Calculated properties

compound & space group & theory & theoretical E_gap [eV] \\
\hline
CdNiO2 & R-3m & PBEsol & 0.0 \\